DFT results

compound, space group, case, functional, remark, result
monoclinic AuZn5, "P2_1/m, no. 11", "(001) slab, d_slab = 11.3 Å", optB88-vdW, doubtful, density of states within about 0.2 eV of the Fermi level 0.255 states/eV per atom
tetragonal Y2Pt2In, "P4/mbm, no. 127", "(100) slab, d_slab = 11.5 Å", DFT (PBEsol), doubtful, density of states within about 0.2 eV of the Fermi level 0.573 states/eV per atom
orthorhombic FeCo3Pd3, "Imm2, no. 44", "(100) slab, d_slab = 4.0 Å", HSE06 hybrid DFT, -, density of states within about 0.2 eV of the Fermi level 0.254 states/eV per atom; spin polarisation near the Fermi level -7.47 %; largest spin moment on one atom 3.468 μB
rhombohedral AuSb, "R-3m, no. 166", "(11-20) slab, d_slab = 4.1 Å", r2SCAN meta-GGA, -, density of states within about 0.2 eV of the Fermi level 0.283 states/eV per atom
Ti3Sn, -, "slab model of the (110) surface, ≈10 Å thick, Sn → Pb substitution at the outermost Sn sites", DFT-LDA, -, density of states within about 0.2 eV of the Fermi level 1.413 states/eV per atom; spin polarisation near the Fermi level 1.92 %; largest spin moment on one atom 0.589 μB
trigonal Ni2AuCuSn4, "P-3m1, no. 164", "(10-10) slab, d_slab = 3.5 Å", DFT (PBEsol), -, density of states within about 0.2 eV of the Fermi level 0.625 states/eV per atom
tetragonal GdCu2Si2, "I4/mmm, no. 139", "(100) slab, d_slab = 4.0 Å", TM, doubtful, density of states within about 0.2 eV of the Fermi level 0.432 states/eV per atom
Mn2FeGa, -, "slab model of the (110) surface, ≈8 Å thick, Ga → Sn substitution at the outermost Ga sites", r2SCAN meta-GGA, -, density of states within about 0.2 eV of the Fermi level 0.746 states/eV per atom; spin polarisation near the Fermi level 5.16 %; largest spin moment on one atom 3.368 μB